DFT results

At the DFT-r2SCAN level, K<sub>3</sub>NaV<sub>2</sub>O<sub>7</sub> (C2/m, monoclinic) shows a stiffness matrix element C<sub>46</sub> of -0.3 GPa.
According to DFT-r2SCAN, Ta<sub>2</sub>V<sub>3</sub>Cu (P6<sub>3</sub>/mmc, hexagonal) has a stiffness matrix element C<sub>11</sub> of 301 GPa, a stiffness matrix element C<sub>12</sub> of 164 GPa, a stiffness matrix element C<sub>13</sub> of 137 GPa, a stiffness matrix element C<sub>33</sub> of 378 GPa and a stiffness matrix element C<sub>44</sub> of 73.8 GPa.
At the r2SCAN+U level, NiIrO4 (I41md) shows a stiffness matrix element C<sub>11</sub> of 412 GPa, a stiffness matrix element C<sub>12</sub> of 29.8 GPa, a stiffness matrix element C<sub>13</sub> of 133 GPa, a stiffness matrix element C<sub>33</sub> of 409 GPa, a stiffness matrix element C<sub>44</sub> of 96.7 GPa and a stiffness matrix element C<sub>66</sub> of 28.6 GPa.
At the r2SCAN+U level, TmFe₂O₄ (C2/m, monoclinic) shows a stiffness matrix element C<sub>44</sub> of 78.6 GPa, a stiffness matrix element C<sub>55</sub> of 75.2 GPa, a stiffness matrix element C<sub>66</sub> of 59.0 GPa, a stiffness matrix element C<sub>15</sub> of 9.8 GPa, a stiffness matrix element C<sub>25</sub> of -5.1 GPa and a stiffness matrix element C<sub>35</sub> of -6.5 GPa.
At the DFT-r2SCAN level, Y2Cu6Al (P-3m1) shows a stiffness matrix element C<sub>11</sub> of 150 GPa, a stiffness matrix element C<sub>12</sub> of 64.8 GPa, a stiffness matrix element C<sub>13</sub> of 91.6 GPa, a stiffness matrix element C<sub>33</sub> of 149 GPa, a stiffness matrix element C<sub>44</sub> of 38.7 GPa and a stiffness matrix element C<sub>14</sub> of 19.5 GPa.
According to DFT-r2SCAN, Y2NiGa3 (Cm) has a stiffness matrix element C<sub>44</sub> of 64.8 GPa, a stiffness matrix element C<sub>55</sub> of 48.6 GPa, a stiffness matrix element C<sub>66</sub> of 67.3 GPa, a stiffness matrix element C<sub>15</sub> of -2.2 GPa, a stiffness matrix element C<sub>25</sub> of 16.8 GPa and a stiffness matrix element C<sub>35</sub> of 4.7 GPa.
According to DFT-r2SCAN, Ag<sub>5</sub>BS<sub>4</sub> (Pmmn, orthorhombic) has a stiffness matrix element C<sub>44</sub> of 18.1 GPa, a stiffness matrix element C<sub>55</sub> of 26.3 GPa and a stiffness matrix element C<sub>66</sub> of 17.2 GPa.
According to DFT-r2SCAN, Mn2Co3Al (Cmmm) has a stiffness matrix element C<sub>44</sub> of 167 GPa, a stiffness matrix element C<sub>55</sub> of 169 GPa and a stiffness matrix element C<sub>66</sub> of 81.2 GPa.
According to r2SCAN+U, Sr3CoIrO6 (C2/c) has a stiffness matrix element C<sub>44</sub> of 55.0 GPa, a stiffness matrix element C<sub>55</sub> of 69.3 GPa, a stiffness matrix element C<sub>66</sub> of 33.0 GPa, a stiffness matrix element C<sub>15</sub> of 10.3 GPa, a stiffness matrix element C<sub>25</sub> of -12.5 GPa and a stiffness matrix element C<sub>35</sub> of 1.2 GPa.
At the r2SCAN+U level, FeCr<sub>2</sub>IrO<sub>8</sub> (Cmmm, orthorhombic) shows a stiffness matrix element C<sub>11</sub> of 439 GPa, a stiffness matrix element C<sub>12</sub> of 29.8 GPa, a stiffness matrix element C<sub>13</sub> of 147 GPa, a stiffness matrix element C<sub>22</sub> of 447 GPa, a stiffness matrix element C<sub>23</sub> of 174 GPa and a stiffness matrix element C<sub>33</sub> of 405 GPa.
At the DFT-r2SCAN level, BaSn (I4<sub>1</sub>/amd, tetragonal) shows a stiffness matrix element C<sub>11</sub> of 50.6 GPa, a stiffness matrix element C<sub>12</sub> of 18.5 GPa, a stiffness matrix element C<sub>13</sub> of 15.5 GPa, a stiffness matrix element C<sub>33</sub> of 50.9 GPa, a stiffness matrix element C<sub>44</sub> of 12.2 GPa and a stiffness matrix element C<sub>66</sub> of 28.4 GPa.
According to r2SCAN+rVV10, Y(HSeO<sub>3</sub>)(SeO<sub>3</sub>)·2H<sub>2</sub>O (P2<sub>1</sub>2<sub>1</sub>2<sub>1</sub>, orthorhombic) has a stiffness matrix element C<sub>11</sub> of 101 GPa, a stiffness matrix element C<sub>12</sub> of 24.9 GPa, a stiffness matrix element C<sub>13</sub> of 23.3 GPa, a stiffness matrix element C<sub>22</sub> of 93.0 GPa, a stiffness matrix element C<sub>23</sub> of 15.1 GPa and a stiffness matrix element C<sub>33</sub> of 51.2 GPa.
According to DFT-r2SCAN, LaY<sub>2</sub>Mg<sub>9</sub> (R-3m, rhombohedral) has a stiffness matrix element C<sub>11</sub> of 73.8 GPa, a stiffness matrix element C<sub>12</sub> of 26.7 GPa, a stiffness matrix element C<sub>13</sub> of 24.0 GPa, a stiffness matrix element C<sub>33</sub> of 81.7 GPa, a stiffness matrix element C<sub>44</sub> of 27.2 GPa and a stiffness matrix element C<sub>14</sub> of 2.9 GPa.
At the DFT-r2SCAN level, Na<sub>2</sub>Pd(SeO<sub>4</sub>)<sub>2</sub> (P-1, triclinic) shows a stiffness matrix element C<sub>11</sub> of 68.1 GPa, a stiffness matrix element C<sub>12</sub> of 19.6 GPa, a stiffness matrix element C<sub>13</sub> of 24.5 GPa, a stiffness matrix element C<sub>22</sub> of 43.2 GPa, a stiffness matrix element C<sub>23</sub> of 19.9 GPa and a stiffness matrix element C<sub>33</sub> of 58.5 GPa.
According to DFT-r2SCAN, CaCuP<sub>2</sub>O<sub>7</sub> (P-1, triclinic) has a stiffness matrix element C<sub>44</sub> of 35.1 GPa, a stiffness matrix element C<sub>55</sub> of 37.8 GPa, a stiffness matrix element C<sub>66</sub> of 55.3 GPa, a stiffness matrix element C<sub>14</sub> of 4.2 GPa, a stiffness matrix element C<sub>15</sub> of 11.8 GPa and a stiffness matrix element C<sub>16</sub> of 11.6 GPa.
At the DFT-r2SCAN level, MgCoSi (P4/nmm, tetragonal) shows a stiffness matrix element C<sub>11</sub> of 215 GPa, a stiffness matrix element C<sub>12</sub> of 73.4 GPa, a stiffness matrix element C<sub>13</sub> of 65.7 GPa, a stiffness matrix element C<sub>33</sub> of 177 GPa, a stiffness matrix element C<sub>44</sub> of 52.0 GPa and a stiffness matrix element C<sub>66</sub> of 104 GPa.